Within r²SCAN, L12 VCo$_3$ (+2.4% biaxial strain in the (001) plane, other dimensions held) is found to have a mean nearest-neighbour (NN) spacing of 2.488 Å, a shortest bond length from V to its first coordination sphere of 2.488 Å and a distance from vanadium to the furthest atom in its first coordination sphere of 2.518 Å.
Within AM05, Mn$_3$FeB$_3$C in No. 6 is found to have a net magnetization of 0.8 μB/atom.
Within MGGAC, Mn$_3$GeSn$_2$ in No. 191 (no spin) is found to have an electronic density of states near the Fermi level (within about 0.4 eV) of 1.249 states/eV per atom.
Within r²SCAN, a nanosheet of B$_2$NSb (+1.5% biaxial strain in its plane) is found to have an ionization potential (IP) of 4.7 eV.
carbon dioxide-III in No. 64 (+1.2% uniaxial strain along [100]) was studied in HSE06+D3, where its calculated E$_g$ equals 8.3 eV.
Within r²SCAN, HfTa2W8 in C2/m (+0.75% uniaxial strain along [001]) is found to have a distance from tantalum to the furthest atom in its first coordination sphere of 3.258 Å and an average strain perpendicular to the loading direction of -0.231 %.
Within PBEsol, CrCo7 in P-6m2 (remark: doubtful) is found to have an electronic density of states near the Fermi level (within about 0.2 eV) of 0.902 states/eV per atom, a spin polarisation near the Fermi level of -43.81 %, a highest spin moment of any atom of 1.572 μ_B, a magneto-crystalline anisotropy energy per atom (positive values indicate an easy axis) of -0.009 meV per atom, an E$_{MCA}$/V (easy axis positive) of -0.139 MJ/m³ and an orbital magnetic moment of the most magnetic element of -0.005 μ_B.
MgZrPd$_2$ in No. 107 was studied in r²SCAN-L (remark: doubtful: it includes the strain energy of another functional's geometry), where its enthalpy of formation equals -0.6 eV per atom.